Q: What does ωB97M-V//r2SCAN+rVV10 with a CCSD(T) cluster correction give for the reaction O-H* + Si2H6 → O-SiH3* + SiH4 on SiOCH model surface of methylated a-SiO2 (2.8 Si-CH3/nm², 1.4 OH/nm²) (1.45 nm² supercell) (remark: r2SCAN+rVV10 missed its lab check on barriers; one patch of a glass that a learned potential made; the slab may have a lower form)?
A: The transition-state energy (relative to the separated reactants) is 1.56 eV.

Task: estimate the PBE0-D3(BJ) on r2SCAN+rVV10 geometries result for the reaction Al-O + H2 → Al-H + H-O of one molecule with one Al-O bond in amorphous Al2O3 (at one 1.83 Å bond picked as typical, with the attacked Al bonded to 5 O, and the leaving O to 3 Al at angles of 98° and 107° to the bond) (remark: barely checked against measurements; a learned potential made the glass; probably about 0.2 eV too low, to judge by coupled cluster on molecules; the search is unsure in glasses with a metal).
Answer: transition-state energy (relative to the free gas and the empty glass) 2.42 eV

Task: estimate the rev-vdW-DF2//r2SCAN+rVV10 result for the reaction HfCl4 → HfCl3* + Cl* at a full inhibitor layer of iodoethane (bound by EtI → C2H4* + I* + ½ H2; 2.5 per nm²) on Ru(0001) (clean surface) (1.57 nm² supercell) (remark: not checked against measurements; an unconfirmed saddle; the inhibitors move aside, over an unknown barrier).
Answer: transition-state energy (relative to the separated reactants) 0.53 eV, activation barrier (from the adsorbed state) 0.86 eV and shift of the transition-state energy by the inhibitor (inhibited less uninhibited surface, each at its best site) 2.85 eV

Q: What does optB88-vdW//r2SCAN+rVV10 give for the reaction MoCl5 → MoCl4* + Cl* at a full inhibitor layer of acetylacetone (enol) (bound by Hacac → C5H7O2* + ½ H2; 2.7 per nm²), less one molecule per cell, on W(110) (clean surface) (1.48 nm² supercell) (remark: not checked against measurements; from a constrained structure, not a true saddle; other bonds change too)?
A: The transition-state energy (relative to the separated reactants) is -5.75 eV, the activation barrier (from the adsorbed state) is 0.34 eV and the shift of the transition-state energy by the inhibitor (inhibited less uninhibited surface, each at its best site) is 0.25 eV.

Task: estimate the r2SCAN+rVV10 result for the reaction HfCl4 → HfCl3* + Cl* at a full inhibitor layer of butanethiol (bound by BuSH + OH* → C4H9S* + H2O; 5.2 per nm²) on amorphous InGaZnO4 with 6.9 OH per nm² (1.16 nm² cell) (remark: not checked against measurements; a surface atom is drawn up, over an unknown barrier; one patch of a glass that a learned potential made; the slab has a lower form; the top may be a constrained point on the way into the layer).
Answer: transition-state energy (relative to the separated reactants) 0.57 eV and shift of the transition-state energy by the inhibitor (inhibited less uninhibited surface, each at its best site) 2.42 eV

Task: estimate the ωB97M-V//r2SCAN+rVV10 result for the reaction Hf(NMe2)4 → HfC8H24N4(H)* (in which the surface's O-H bond parts, with what it took from the surface in brackets; Hf(NMe2)4 = tetrakis(dimethylamido)hafnium) at a full inhibitor layer of 1,3-dimethylimidazol-2-ylidene (bound by IMe + H* → C5H9N2*; 0.8 per nm²) on amorphous HfO2 film surface with an areal OH density of 6.7/nm² (1.19 nm² supercell) (remark: not checked against measurements; one patch of a glass that a learned potential made).
Answer: transition-state energy (relative to the separated reactants) -1.27 eV and shift of the transition-state energy by the inhibitor (inhibited less uninhibited surface, each at its best site) 1.37 eV

Q: What does r2SCAN+rVV10 give for the reaction [C5H7O2]* + Mo(C6H6)2 → [C5H7O2]Mo(C6H6)* + C6H6 at a full inhibitor layer of acetylacetone (enol) (bound by Hacac + NH2* → C5H7O2* + NH3; 3.4 per nm²), less one molecule per cell, on amorphous Si3N4 with 4.3 NH2 and 4.3 NH per nm² (1.16 nm² cell) (remark: not checked against measurements; a structure isn't fully relaxed; from a constrained structure, not a true saddle; its edge-sharing tetrahedra may be unusually reactive; one patch of a glass that a learned potential made; the slab has a lower form)?
A: The transition-state energy (relative to the separated reactants) is 0.58 eV.